The (11-20) surface plane of Ta$_4$SnC$_2$P (space group P-6m2) (slab thickness = 8.1 Å) was studied in PET-MAD-S 1.6 (machine-learned potential), where its surface energy per unit area equals 2.41 J m⁻².
The (100) surface plane of Ir$_2$Ni$_8$Zn (space group C2/m) (slab thickness = 12.2 Å) was studied in GGA-PBEsol, where its surface energy per unit area equals 3.40 J m⁻².
The (110) surface plane of Sc$_4$O (space group Cmce) (slab thickness = 5.6 Å) was studied in r²SCAN (remark: doubtful: it includes the strain energy of another functional's geometry), where its surface energy per unit area equals 1.54 J m⁻².
The (010) surface plane of HfTa$_2$C$_2$ (space group Immm) (slab thickness = 6.5 Å) was studied in vdW-DF3-opt1 (remark: doubtful: it includes the strain energy of another functional's geometry), where its surface energy per unit area equals 2.53 J m⁻².
Within HSE, the (10-10) surface plane of NiIn$_6$Bi$_2$ (space group P-62m) (slab thickness = 13.8 Å) (remark: doubtful: it includes the strain energy of another functional's geometry) is found to have a surface energy per unit area of 0.35 J m⁻².
The (11-20) surface of Mg2HgZn2Se5 (space group R3m) (4.1 Å film) was studied in PET-OMat-S (machine-learned potential), where its surface energy per unit area equals 0.22 J m⁻².
The (001) surface plane of Zn$_2$NI (space group Pnma) (slab thickness = 11.8 Å) was studied in r²SCAN, where its surface energy per unit area equals 0.77 J m⁻².
The (11-20) surface plane of BaIr (space group P6$_3$/mmc) (slab thickness = 10.9 Å) was studied in r²SCAN, where its surface energy per unit area equals 0.67 J m⁻².
The (010) surface of Cu2TeSe3 (space group Cc) (5.7 Å film) was studied in r²SCAN, where its surface energy per unit area equals 0.19 J m⁻².
Within HISS, the (100) surface plane of ZrMnGe$_2$ (space group P4/nmm) (slab thickness = 11.2 Å) (remark: doubtful: it includes the strain energy of another functional's geometry) is found to have a surface energy per unit area of 1.56 J m⁻².
The (100) surface plane of Ti$_3$Ta (space group Imm2) (slab thickness = 4.2 Å) was studied in SOGGA (remark: doubtful: it includes the strain energy of another functional's geometry), where its surface energy per unit area equals 2.31 J m⁻².
The (110) surface plane of strontium pyroniobate (Sr$_2$Nb$_2$O$_7$) (space group C2/m) (slab thickness = 11.2 Å) was studied in HSE03 (remark: doubtful: it includes the strain energy of another functional's geometry), where its surface energy per unit area equals 0.51 J m⁻².
Within rVV10, the (11-20) surface plane of CaGeSeO$_6$ (space group P312) (slab thickness = 4.9 Å) (remark: doubtful: it includes the strain energy of another functional's geometry) is found to have a surface energy per unit area of 0.93 J m⁻².
Within r²SCAN, the (11-20) surface plane of TlCoBiCl$_6$ (space group P312) (slab thickness = 10.0 Å) (remark: doubtful: the cell isn't fully relaxed) is found to have a surface energy per unit area of 0.17 J m⁻².
Within PET-MAD-S 1.6 (machine-learned potential), the (100) surface plane of La$_2$Ni$_2$In (space group P4/mbm) (slab thickness = 11.3 Å) is found to have a surface energy per unit area of 1.03 J m⁻².
Within GGA-PBEsol, the (110) surface plane of RuPtNiAl$_3$ (space group P4mm) (slab thickness = 6.4 Å) is found to have a surface energy per unit area of 1.80 J m⁻².
The (11-20) surface plane of CdZn$_3$S$_2$Te$_2$ (space group P3m1) (slab thickness = 10.3 Å) was studied in r²SCAN, where its surface energy per unit area equals 0.27 J m⁻².
The (100) surface plane of Cs$_2$MgCl$_4$ (space group I4/mmm) (slab thickness = 12.6 Å) was studied in HSE, where its surface energy per unit area equals 0.18 J m⁻².
Within r²SCAN+D3(BJ)-ATM, the (11-20) surface of RbTlS (space group P3m1) (6.4 Å film) is found to have a surface energy per unit area of 0.32 J m⁻².
Within BLYP+D3, the (010) surface plane of Cd$_3$S$_2$Se (space group Cc) (slab thickness = 7.3 Å) (remark: doubtful: it includes the strain energy of another functional's geometry) is found to have a surface energy per unit area of 0.57 J m⁻².
The (100) surface plane of Na$_2$AgAsS$_4$ (space group I-4) (slab thickness = 7.0 Å) was studied in SevenNet-l3i5 (machine-learned potential), where its surface energy per unit area equals 0.14 J m⁻².
Within r²SCAN, the (100) surface plane of Zr$_2$TiSi$_2$ (space group P4/mbm) (slab thickness = 6.8 Å) is found to have a surface energy per unit area of 2.46 J m⁻².
The (11-20) surface plane of RbScHgBr$_6$ (space group P312) (slab thickness = 10.6 Å) was studied in HSE, where its surface energy per unit area equals 0.09 J m⁻².
Within GGA-PBEsol, the (0001) surface plane of CrSi2-type niobium digermanide (slab thickness = 11.3 Å) is found to have a surface energy per unit area of 2.03 J m⁻².